Formula & Space group & Theory & G-modulus [GPa] & Young's modulus of elasticity [GPa] & experimental value \\
\hline
Tl₉GaTi₃O₁₂ & P1, triclinic & r2SCAN & 13 & 31 & - \\
CaGe38TcTe8Se32 & P1 & r2SCAN & 11 & 29 & - \\
FeAl & R-3m & r2SCAN & 67 & 173 & FeAl (B2, Pm-3m): Young's modulus 261 GPa \\
Lu₂SeS₂ & P3₁21, trigonal & r2SCAN+rVV10 & 32 & 85 & - \\
FeCo₃Al₄ & Im-3m, cubic & r2SCAN & 147 & 354 & - \\
BaZr₂GeO & P4/nmm, tetragonal & r2SCAN & 42 & 109 & - \\
MgPd₆O₈ & Fm-3m, cubic & r2SCAN & 25 & 72 & - \\
SrTa₂Se₄ & Pbcm, orthorhombic & r2SCAN+rVV10 & 40 & 101 & - \\
indium bismuthide (InBi) & P4/nmm, tetragonal & LDA & 18 & 48 & - \\
Ti₂TaSn₂C₂ & P-3m1, trigonal & r2SCAN & 77.8 & 196 & - \\
Ta₂Te₂O₁₁ & Pnma, orthorhombic & r2SCAN & 96 & 228 & - \\
KCuZnTiSe₃S & Ama2, orthorhombic & r2SCAN & 10 & 26 & - \\